DFT results

r²SCAN run on La2GeSiO7 (Cm), lattice fixed to that of In2GeSiO7 (remark: without LO-TO splitting) finished: highest Γ-point phonon frequency = 1053 cm-1
MACE-MPA-0 (machine-learned potential) run on magnesium cadmium telluride MgCd2Te3 (P3m1), -1.2% uniaxial strain parallel to [11-20] finished: strain energy E_s = 0.553 meV per atom, axial stress under uniaxial loading (tensile positive) = -0.413 GPa
PBE0 run on Fe2SSe, sheet, +1.5% uniaxial strain along a shortest lattice vector (remark: doubtful: the k-mesh, or the interpolation on it, may be too coarse) finished: WF = 4.7 eV
LDA run on 1T-TaS2 (P-3m1), +0.5% uniaxial strain parallel to [1-100] finished: electronic density of states near the Fermi level (within about 0.2 eV) = 0.480 states/eV per atom, average band velocity magnitude at E_F = 5.473 10⁵ m/s, strain energy E_s = 0.312 meV per atom, axial stress under uniaxial loading (tensile positive) = 0.916 GPa